According to GFN1-xTB (tight binding), InAlPAs (R3m) has a V/N of 23.6 Å^3/atom. At the LAK level, LiWO3 (lithium tungsten oxide) (#221) (remark: doubtful: it includes the strain energy of another functional's geometry) shows an enthalpy of formation of -2.24 eV atom⁻¹. According to GGA-PBE, ordered BaHf0.5Zr0.5Se3 (#164) has a lattice parameter along the a axis of 7.228 Å, a cell parameter along the c axis of 6.410 Å, a D_calc of 5.831 g/cm³ and a mean NN distance of 2.867 Å. According to r2SCAN+D3(BJ), an atomically thin sheet of calcium chloride (CaCl2) (ΔL/L0 = +3% along the in-plane direction orthogonal to a shortest lattice vector, other dimensions clamped) has an electron affinity of 2.06 eV. At the r²SCAN level, HfNbO4 (Pmn21) (on the lattice of HfTiO4) shows a calculated band gap of 0.00 eV. Experimentally, YBi (Fm-3m) has a formation enthalpy of -44 kcal/mol (NaCl type). At the GGA-PBEsol level, rocksalt yttrium bismuthide (#225) shows an enthalpy of formation of -0.96 eV atom⁻¹. According to GGA-PBE, the Mn-Ir-Ni compound Mn2IrNi (#12) has a magnetic moment of 0.00 Bohr magnetons per atom. Measurements on SnO2 (P42/mnm) find a shear modulus of 101.7 GPa and a Young's modulus of 263 GPa (298 K). At the MACE-MPA-0+D3(BJ) (machine-learned potential) level, tin dioxide (SnO2) (#227) shows a Hill shear modulus of 10.51 GPa, an aggregate Young's modulus Y (VRH) of 29.90 GPa, a second-order elastic constant C11 of 71.00 GPa, a second-order elastic constant C12 of 61.83 GPa and a second-order elastic constant C44 of 18.12 GPa.